Computed values

Compound & Symmetry & System & Functional & Remark & Result \\
\hline
hafnon (hafnium silicate) & - & aluminum substituting for silicon (Al_Si), charge +1, spin 1, about C2 symmetry, nucleus: Al with 4 O at 1.68 to 1.79 Å, part of the defect, 1.79 Å from the atom with the most spin & DD-PBE0 on HSE06 geometries & a lower, rearranged state exists & quadrupole coupling eQVzz/h of ²⁷Al -19.9 MHz; net spin on the atom (in its Voronoi cell) -0.005 electrons \\
wurtzite aluminum nitride & - & carbon substituting for aluminum (C_Al), charge 0, spin 1/2, about Cs symmetry, nucleus: Al with 4 N at 1.87 to 2.00 Å, 3.08 Å from the atom with the most spin, mean of 2 alike & PBEsol on HSE06 geometries & the sign means little, as η is near 1 & quadrupole coupling eQVzz/h of ²⁷Al 5.25 MHz \\
alpha-alumina & R3̄c & nitrogen substituting for oxygen adjacent to carbon substituting for oxygen (N_O–C_O), charge +1, spin 1, about C1 symmetry, nucleus: Al with 5 O at 1.86 to 1.99 Å and 1 C at 2.02 Å, 2.02 Å from the atom with the most spin & DD-PBE0 on HSE06 geometries & the ground state is unsure; the sign means little, as η is near 1 & quadrupole coupling eQVzz/h of ²⁷Al -4.46 MHz \\
β-gallium oxide & C2/m & oxygen self-interstitial adjacent to aluminum substituting for gallium (Oᵢ–Al_Ga), charge +1, spin 1/2, on the Ga site with 6 O at a mean 2.00 Å, about C1 symmetry, nucleus: Al with 6 O at 1.84 to 1.98 Å, part of the defect, 1.91 Å from the atom with the most spin & HSE06 & - & quadrupole coupling eQVzz/h of ²⁷Al -2.33 MHz; field-gradient asymmetry η 0.46; net spin on the atom (in its Voronoi cell) 0.000 electrons; net s spin on the atom (in its PAW sphere) -0.001 electrons; net p spin on the atom (in its PAW sphere) -0.001 electrons \\
rutile TiO2 & P42/mnm & Al on Ti's site next to a vacancy of O, charge +2, spin 1/2, about C1 symmetry, nucleus: Al with 5 O at 1.77 to 1.92 Å, part of the defect, 1.92 Å from the atom with the most spin & DD-PBE0 on HSE06 geometries & - & quadrupole coupling eQVzz/h of ²⁷Al 7.12 MHz; net spin on the atom (in its Voronoi cell) -0.008 electrons \\
Si₂N₂O (disilicon dinitride oxide) & Cmc2₁ & vacancy on the nitrogen sublattice adjacent to aluminum substituting for silicon (V_N–Al_Si), charge +1, spin 1/2, about C1 symmetry, nucleus: Al with 1 O at 1.67 Å and 2 N at 1.78 Å, part of the defect, 3.67 Å from the atom with the most spin & PBEsol on HSE06 geometries & this charge is never the stable one; not fully relaxed & quadrupole coupling eQVzz/h of ²⁷Al 29.6 MHz; net spin on the atom (in its Voronoi cell) 0.017 electrons \\
alpha-quartz silica & - & vacancy on the oxygen sublattice adjacent to aluminum substituting for silicon (V_O–Al_Si), charge 0, spin 1/2, about C1 symmetry, nucleus: Al with 3 O at 1.67 to 1.69 Å, part of the defect, 3.09 Å from the atom with the most spin & r²SCAN on HSE06 geometries & this charge is never the stable one & quadrupole coupling eQVzz/h of ²⁷Al 25.2 MHz; net spin on the atom (in its Voronoi cell) 0.154 electrons \\